Crystal & Symmetry & Case & Theory & Remark & Result \\
\hline
protoenstatite (MgSiO3) & - & - & SCAN & - & magnetic moment per atom 0.00 μB/atom \\
trigonal ReCN & P-3m1 & - & r2SCAN meta-GGA & - & formation enthalpy 0.13 eV/atom \\
Sb3Te5 & R-3m & - & r2SCAN+rVV10 & - & formation enthalpy -0.06 eV/atom \\
monoclinic FeGa2Sn & C2/m & - & r2SCAN meta-GGA & - & atomic volume 20.7 Å³ per atom \\
orthorhombic GeNb2O7 & Pnma & - & r2SCAN+rVV10 & - & volumetric mass density 5.04 g/cm^3; E_compound − E_competing phases 51 meV atom⁻¹; cohesive energy per atom 6.33 eV/atom \\
hexagonal Ta3N & P6_322 & - & the learned potential PET-MAD, at its own relaxed structure and not DFT's & - & V0 (MLIP-relaxed structure) 14.71 Å³ per atom; MLFF-predicted E_form after MLFF relaxation -0.744 eV/atom; ML-potential decomposition energy (negative if stable, all structures relaxed with the same potential) 28 meV atom⁻¹ \\
monoclinic Cu2HfO3 & C2 & - & r2SCAN meta-GGA & - & magnetic moment per atom 0.00 μB/atom \\
MgNiFeRuO6 & R3 & - & r2SCAN+U & - & stabilisation energy of spiral magnetic order with respect to the lowest-energy collinear order 0.0 meV per magnetic atom; spin rotation per unit length along the spiral propagation direction 0 ° per nm; angle away from parallel or antiparallel alignment for the spiral's nearest rotating spins 0.00 deg; portion of the energy cost of twisting the magnetic order offset by frustrated couplings 10 % \\
monoclinic GaV2O4 & P2/c & - & r2SCAN+U+rVV10 & - & largest local moment 2.04 Bohr magnetons; volume magnetization μ0M 0.00 T; energy gain of the FM state over the most stable alternative spin configuration -103.9 meV per magnetic atom \\
orthorhombic Sn2Sb2O5 & Cmce & - & r2SCAN+rVV10 & - & magnetic moment per atom 0.00 μB/atom \\
Mg3Be4As4Se & R-3m & - & r2SCAN+rVV10 & - & shear modulus 52 GPa; Young's modulus E 129 GPa \\
LiBa3Sc2GaAs2O5 & I-4m2 & light: sun, lifetime: 1, gap: G0W0, bands: semilocal & a photovoltaic cell's simulation (drift-diffusion, with G0W0's gap and AMSET on r2SCAN's bands) & - & PCE under solar illumination 16.3 %; PV cell open circuit voltage under solar irradiation 1.05 V; short-circuit photocurrent normalised to incident solar power 192 mA/W; FF under sunlight 81 % \\
triclinic ZrTaN3 & P1 & - & r2SCAN meta-GGA & - & magnetic moment per atom 0.00 μB/atom \\
tetragonal Cu8NiTa10F60 & I4/m & - & r2SCAN+U & the magnetic order is undecided & magnetic moment per atom 0.03 μB/atom \\
monoclinic Bi2Fe2O5(OH)2 & Cc & - & r2SCANh & - & calculated min. direct gap 3.18 eV; volumetric mass density 6.75 g/cm^3; E_compound − E_competing phases 83 meV atom⁻¹ \\
orthorhombic CsNa2LaBi2 & Pbcm & - & r2SCAN meta-GGA & - & volumetric mass density 4.84 g/cm^3; cohesive energy per atom 2.61 eV/atom \\